Calculated properties

Formula; Space group; Method; Remark; Formation energy [eV/atom]
tetragonal AlGaInSb3; #107; vdW-DF-cx; doubtful: it includes the strain energy of another functional's geometry; 0.04
tetragonal Bi2CdSn2; #139; PET-OMAD-S (machine-learned potential); -; 0.14
rhombohedral PbPdI6; #166; DFT-HSE06; doubtful: it includes the strain energy of another functional's geometry; -0.42
orthorhombic CoZrSi3; #65; r2SCAN+rVV10; doubtful: it includes the strain energy of another functional's geometry; -0.64